otherwise clean Ge(001)-2x1 strained in plane by −1.5%, reaction SiH3* → SiH2* + H* (decomposition of an adsorbed fragment; the group's H moves to a surface Ge atom that is two bonds from its site, and its Si atom bonds to a surface Ge atom that is two bonds from its site) at the two atoms of one dimer (Ge-SiH3 and Ge-H), 2.48 nm² simulation cell; rev-vdW-DF2//r²SCAN+rVV10 (remark: not checked against measurements; a state with two lone dangling bonds may have a lower, spin-polarized form); net energy change on reaction, ΔE: 0.46 eV
cyclo[CH2CH2CH2CH2CHCH](ads) → cyclo[CH2CH2CH2CHCHCH](ads) + H(ads) on Mo/Si-terminated MoSi2(110) (tetragonal phase); rev-vdW-DF2; C–H distance in the transition state, breaking bond: 1.70 Å; abs(ν_imag) at the TS, rigid slab: 754 cm-1; Bader charge on the adsorbate in the transition state (net): -1.20 e; ZPE correction to the forward barrier: -0.15 eV
elemental ruthenium (space group Fm-3m), fully relaxed (001)[100] shear deformation; DFT (r2SCAN) (remark: past the first instability in r2SCAN); energy increase ΔE relative to the unsheared crystal at 22.8% shear strain: 458.7 meV atom⁻¹; energy increase ΔE relative to the unsheared crystal at 23.6% shear strain: 485.2 meV atom⁻¹; energy increase ΔE relative to the unsheared crystal at 24.5% shear strain: 510.2 meV atom⁻¹
free-standing (011) slab of monoclinic (P21/c) Hf0.5Zr0.5O2 with 8 cation layers, alternating Hf and Zr planes, 1 HF adsorbed per 38 Å² cell on each surface; one-shot HSE06 on r²SCAN+rVV10 orbitals and geometries (remark: not checked against measurements; sensitive to the arrangement of H); Δ(E_vac − E_VBM) relative to the bare film (bulk VBM, mean of the two faces): 1.29 eV
amorphous gallium zinc oxide with an atomic Ga:Zn ratio of 1:2, O atom (bonded to 1 Ga and 3 Zn; 2.94 Å from the defect) at interstitial H (charge -1; as H on metal; nearest metals Zn at 1.6 Å, Zn at 1.7 Å, Zn at 2.9 Å, Zn at 3.1 Å and Ga at 3.2 Å); DFT (r2SCAN) (remark: not checked against measurements; a learned potential made the glass; usually not the lowest form at this charge; without the cell's charged background, about 0.2 eV higher per unit of positive charge; with the core hole its sign may differ); initial-state chemical shift of the O 1s binding energy from its mean in the defect-free film: -0.10 eV; initial-state O 1s core-level binding energy shift relative to the same atom in the defect-free structure: -0.21 eV
near-interface V_O–Cl complex for HfO2/SiO2 on Si(001), located 0.1 Å into the amorphous SiO2 film from interface 1, the upper (001) silicon surface; hybrid DFT (HSE06) (remark: one site in one model; the passivant doesn't stay bonded at the defect; its depth differs with its charge; not checked against measurements); passivation reaction energy ΔEr (products minus reactants, Cl2 molecules as the atom reservoir, EF at mid-gap of Si): -2.56 eV; energy change on passivation by HCl, giving off 1/2 H2, with the Fermi level at the centre of the silicon band gap (negative if energy is released): -1.58 eV
reactant complex of the gas-phase protolysis Cu(hfac)(vtms) + H2O2 → Cu(vtms)(OOH) + Hhfac, singlet; Hhfac: hexafluoroacetylacetone (enol), hfac: hexafluoroacetylacetonate, vtms: vinyltrimethylsilane, SiC5H12; ωB97X-D3(BJ); Cu-O bond length (bond that breaks during the reaction): 1.99 Å; Cu-O Mayer bond order (bond broken by the reaction): 0.74; H-O bond length (bond that breaks during the reaction): 0.98 Å; H-O Mayer bond order (bond broken by the reaction): 0.95; Cu-O bond distance (bond that forms during the reaction): 2.54 Å; Mayer bond order (MBO) of the Cu–O bond created during the reaction: 0.11
bare monoclinic HfO2(-111), reaction GaMe3 → GaMe2* + Me* (dissociative adsorption), 1.31 nm² cell; r²SCAN+rVV10 (remark: the saddle may be that of another motion; charges from the smooth valence density); Bader charge summed over the atoms from the gas phase, transition state: 0.11 e
4H-carborundum, Ga substituting for Si next to O in an interstitial position, 4H polytype, charge 0, spin 1/2, on the quasi-cubic site of Si, about Cs symmetry, nucleus: Ga with 3 C at 1.94 to 1.96 Å and 1 O at 2.01 Å, part of the defect, 2.45 Å from the atom with the most spin; r²SCAN on HSE06 geometries; CQ(⁶⁹Ga): 89.4 MHz; site spin magnetisation (Voronoi-cell integration): 0.006 electrons
amorphous indium gallium oxide with an atomic In:Ga ratio of 1:2, Ga atom (neighbours O at 1.87, 1.89, 1.90, 1.91 and 2.34 Å; nearest metal Ga at 2.86 Å), pristine structure from quench run 5; r²SCAN ΔSCF (remark: not checked against measurements; a learned potential made the glass); Ga 2p core-level shift (CLS) from the mean Ga binding energy in the pristine film: 0.13 eV
cubic indium sesquioxide, Er substituting for In, In(C2) site, q = +2, without phonon-carrier scattering, n_def = 1e20 cm⁻³; HSE06 (partly with r²SCAN force constants) + T-matrix and Boltzmann transport (remark: the same calculation in r2SCAN missed its lab check on dopants that give free carriers; the defect's scattering is probably a little low); lattice thermal conductivity (T = 300 K, boundary mean free path Λb = 20 nm): 3.29 W/(m·K); lattice thermal conductivity (T = 300 K, boundary mean free path Λb = 100 nm): 5.19 W/(m·K); lattice thermal conductivity (T = 300 K, boundary mean free path Λb = 1000 nm): 8.53 W/(m·K)
amorphous mixed oxide of indium, gallium and zinc in the atomic proportions 1:1:4, O atom (bonded to 1 In and 2 Zn; to 2 In and 2 Zn without the defect; 1.70 Å from the defect) at interstitial H (charge +1; as a hydroxyl; nearest metals Zn at 2.4 Å, In at 2.5 Å, Zn at 2.5 Å, In at 2.6 Å and Zn at 2.7 Å); HSE06 on r²SCAN geometries (remark: such values missed their lab check; a learned potential made the glass; includes a lasting rearrangement of the glass); nuclear quadrupole coupling constant C_Q of ¹⁷O: 3.11 MHz